Simulation summary

* Al₃Ni (Pnma), r2SCAN-relaxed structure, c < a < b: HSE06 hybrid DFT ballistic-limit conductance per cross-sectional area, current crossing the (001) plane 0.486 ×10¹⁵ S/m², ballistic-limit conductance per cross-sectional area, current crossing the (100) plane 0.432 ×10¹⁵ S/m², ballistic-limit conductance per cross-sectional area, current crossing the (010) plane 0.547 ×10¹⁵ S/m², ballistic-limit conductance per cross-sectional area, current crossing the (110) plane 0.497 ×10¹⁵ S/m², ballistic-limit conductance per cross-sectional area, current crossing the (101) plane 0.467 ×10¹⁵ S/m², ballistic-limit conductance per cross-sectional area, current crossing the (011) plane 0.500 ×10¹⁵ S/m²
* amorphous indium-zinc oxide (2:1 In:Zn), O atom (bonded to 4 In at 2.14 to 2.28 Å) (the 2nd highest in coupling of 3 such), no defects, quench #1: r2SCAN meta-GGA (remark: such values missed their lab check; a learned potential made the glass) nuclear quadrupole coupling constant C_Q of ¹⁷O -1.48 MHz, η (EFG) 0.37
* gaseous TeOF3⁺, triplet, cation of: trifluorooxotellurium: ωB97M-V//ωB97X-D3(BJ) (remark: a ground state's spin is unsure) electronic energy difference (singlet minus triplet) 0.01 eV
* charge-compensated wurtzite Ga₀.₇₅Sc₀.₂₅N with 4.17% of the cation sites and 4.17% of the N sites vacant, zero stress, single Ga₃₄Sc₁₂N₄₆ SQS, homogeneous polarization switching via the nonpolar h-BN-like phase: r2SCAN+rVV10 (remark: this method missed its lab check; includes an atom's hop to another site; real films switch at far lower fields) theoretical intrinsic coercivity from the steepest slope of the polarization-reversal path, forward 31.5 MV/cm, intrinsic E_c from the steepest slope of the path (backward) 31.3 MV/cm
* Sb substituting for Si at the coincidence interface of B20 CoSi(001) with Ta-terminated WC-type TaN(0001), one solute atom per 1.54 nm², matched at 8:21 surface cells, rotated by 0°, TaN strained by -0.5% and -1.5%: RPBE (remark: the same calculation in r2SCAN missed its lab check; an idealized interface, with no sites tried inside the TaN; the interface was relaxed in a higher electronic state; the host has moments that may be an artifact; the conductor would break within itself first) free-surface minus interface segregation energy per solute atom (Rice-Wang, negative = embrittling), with the solute on the TaN fracture surface -1.51 eV
* a-InGaZnO₄ at a low density of 5.24 g/cm³, O atom (bonded to 1 Ga and 2 Zn; 2.96 Å from the defect) at an O vacancy holding two H (charge +2; as one H on metal and a hydroxyl; the missing O was bonded to 2 Ga and 1 Zn; nearest metals Ga at 1.8 Å, Zn at 2.0 Å, Ga at 2.7 Å, Zn at 3.1 Å and Zn at 3.6 Å): LAK on r2SCAN geometries (remark: such values missed their lab check; a learned potential made the glass; the sign means little, as η is near 1) nuclear quadrupole coupling constant C_Q of ¹⁷O -4.32 MHz
* TS1 (aqueous Si–Ge cleavage by OH⁻, Si(OH)₃-GeH₃ cluster model of SiGe), 3 further explicit waters, etchant at 1 mol/L, associative path; at this point: Si-O forms and H transfer: ωB97M-V/SMD//B3LYP-D4 WBI of the Si–Ge bond to the leaving group 0.88, IAO partial charge of the central Si 1.56 e, leaving Ge atom charge (IAO) 0.13 e, WBI of the forming Si–O bond 0.17
* the gas-phase dissociation WH2Cl2⁻ → WHCl2⁻ + H: ωB97M-V//ωB97X-D3(BJ) (remark: not checked against measurements) ΔE_diss(0 K) 2.95 eV
* TiN (Fm3̄m), W diffusion via vacancies, substitutional on the Ti site, paired with V_Ti: r2SCAN meta-GGA net Bader charge of the W atom in the transition state 1.86 e, magnetic moment of W at the transition state 0.0 μ_B, saddle-point relaxation volume 5.3 Å3, minimum W-N distance at the transition state 1.89 Å
* the reaction NHNH* → 2 NH* on Cu(111): optB88-vdW//rev-vdW-DF2 (remark: the same calculation in rev-vdW-DF2 missed its lab check) transition-state energy relative to the adsorbed reactant 0.69 eV, E_TS relative to the gas-phase reactant -0.22 eV
* aqueous cleavage of the Si-H bond of Si(SiH3)(PH2)(OH)-H (a cluster model of silicon with phosphorus) by HF, associative alternative to the lowest reaction path identified, at 1 M etchant with 3 more explicit waters: DLPNO-CCSD(T)/CBS//B3LYP-D4 plus ωB97M-V/SMD solvation (remark: this method missed its lab check; a structure keeps a stray imaginary mode) Gibbs free energy barrier at 25 °C (largest rise from the reactants or any preceding minimum) 80.5 kJ mol⁻¹
* wurtzite GaN (P63mc), interstitial Mo, net spin 2 μB at charge +2 and 1 μB at charge +1: DD-r2SCAN (remark: such values missed their lab check) E_em^vert (e⁻ capture, initial q = +2) 0.30 eV, vertical defect-to-conduction-band transition energy, initial charge +1 1.70 eV, vertical emission energy for recombination of a valence band hole with the defect in charge state +1 1.99 eV, vertical hole photoionization energy of the defect in charge state +2 3.39 eV
* diamond-cubic Ge, substitutional Mo atom (Mo_Ge), spin state with total moment 2 μB for defect charge 0 and 1 μB for defect charge -1: HISS (remark: the spin is unsure; such barriers missed their lab check, and real ones can be far lower) height of the crossing point above the initial-state minimum in the configuration coordinate diagram, electron capture at q = 0 0.00 eV, nonradiative electron capture barrier in the Marcus approximation, charge state 0 before capture 0.00 eV
* V_O with added N near the a-SiO₂/a-InGaZnO₄ interface, 1.6 angstroms inside the SiO₂ (amorphous) from interface 1: HISS (remark: one site in one model; not checked against measurements) energy of reaction for passivation, atoms referenced to N₂ molecules, Fermi energy at midgap of a-InGaZnO₄ (negative = exothermic) 3.09 eV, passivation energy relative to NH₃ less 3/2 H₂, E_F at midgap of amorphous InGaZnO₄ (negative if exothermic) 4.32 eV
* the gas-phase reaction MoCl5 + cyclo[OSiH2OSiH2OSiH2OSiH2] → Mo(OSiH2OSiH2OSiH2OSiH2Cl)Cl4, second reactant: a molecular model of a siloxane ring of four Si; surface modeled: silica: r2SCAN-D4//ωB97X-D3(BJ) (remark: not checked against measurements) heat of reaction ΔH at 298 K -29.5 kJ mol⁻¹
* magnesium and hafnium co-doped zinc blende AlN, 12.5 at.% Mg and 12.5 at.% Hf on the cation sublattice, fully relaxed Al₃₆Mg₆Hf₆N₄₈ supercell, one special quasi-random structure: r2SCAN+rVV10 volume/cation 22.42 Å3
* diamond cubic Si (Fd-3m), O on Si's site: r2SCAN meta-GGA r_min(O–Si), charge state q = -1 1.69 Å, off-centre displacement of the O atom at charge -1 1.22 Å
* elementary step TiCl₃* + * → TiCl₂* + Cl* on Al₃Ti(110) with Al termination: harmonic transition-state theory on r2SCAN+rVV10//rev-vdW-DF2 (remark: the same calculation in rev-vdW-DF2 missed its lab check on barriers; may include the slab's own magnetism) lg(k_fwd/s⁻¹) at 200 °C 8.9, lg(k_fwd/s⁻¹) at 300 °C 9.6, lg(k_fwd/s⁻¹) at 400 °C 10.1, lg(k_rev/s⁻¹) at 300 °C, site-normalised, unit coverages 11.6
* a-SiO₂ with an OH site density of 4.1 sites/nm², reaction O-H* + HfCp(NMe2)3 → O-Hf(C5H5)(NMe2)2* + HNMe2 (HfCp(NMe2)3 = (cyclopentadienyl)tris(dimethylamido)hafnium) at a full inhibitor layer of methanesulfonic acid (bound by MeSO3H + OH* → CH3SO3* + H2O; 3.4 per nm²), less one molecule per cell,, surface cell area 1.45 nm², p = 10 Pa: transition-state theory on optB88-vdW//r2SCAN+rVV10 (remark: not checked against measurements; a spectator ligand has slipped on or left its metal; an unconfirmed saddle; one patch of a glass that a learned potential made; the slab has a lower form; with estimated vibrations) log10 of the site-normalized net reaction rate in s⁻¹ at 150 °C, with competing channels neglected -0.5, log10 of the site-normalized net reaction rate in s⁻¹ at 250 °C, with competing channels neglected -1.5, log10 of the site-normalized net reaction rate in s⁻¹ at 350 °C, with competing channels neglected -2.2
* BN (F4̄3m), APB on (110), offset in-plane from the ideal structure, free-hole density n_h = 2×10²⁰/cm³: PBEsol on r2SCAN geometries (remark: not checked against measurements) planar fault energy 5714 mJ/m²
* the intermediate in the aqueous cleavage of the B-O bond of B(OH)2-OPO(OH)2 (a cluster model of borophosphosilicate glass) by HF with H3O⁺, 3 further explicit waters, etchant at 1 mol/L, its parts already together, associative path; at this point: adduct: B3LYP-D4/C-PCM internuclear distance of the scissile B–O bond to the leaving group 1.507 Å, length of the new B-F bond 1.414 Å, angle θ between the newly formed bond and the bond to the leaving group (LG) 106 degrees
* heterobilayer with MoS₂ on top of polar CuInP₂S₆, 2×2-on-1×1 interface, polar layer strained to the common lattice, with both its dipole and its Cu side facing away from MoS₂: rev-vdW-DF2 with spin-orbit coupling (remark: not checked against measurements) calculated band-gap energy 0.79 eV
* bare cobalt(0001), reaction Hf(NMe2)4 → C8H23HfN4* + H* (by C-H scission; Hf(NMe2)4 = tetrakis(dimethylamido)hafnium) at a full inhibitor layer of bis(dimethylamino)dimethylsilane (bound by SiMe2(NMe2)2 → SiC6H17N2* + ½ H2; 0.7 per nm²), surface cell area 1.47 nm², p = 10 Pa: transition-state theory on r2SCAN+rVV10 (remark: not checked against measurements; assumes that the H is carried off; with estimated vibrations) log10 of the site-normalized net reaction rate in s⁻¹ at 150 °C, with competing channels neglected -5.1, log10 of the site-normalized net reaction rate in s⁻¹ at 250 °C, with competing channels neglected -2.8, log10 of the site-normalized net reaction rate in s⁻¹ at 350 °C, with competing channels neglected -3.1
* the reaction TaNBr4* → TaNBr3* + Br* on N-terminated ε-TaN(10-11): RPBE//rev-vdW-DF2 transition-state energy relative to the adsorbed reactant 0.20 eV